At the r2SCAN+D4 level, orthorhombic TaTe3 (tantalum telluride) in Cmcm, No. 63 shows an exfoliation energy without dispersion correction of 9.4 meV/Å².

At the r2SCAN+rVV10 level, orthorhombic Mn-Rh-Bi compound MnRhBi3 in Cmmm, No. 65 shows an exfoliation energy without dispersion correction of 13.8 meV/Å².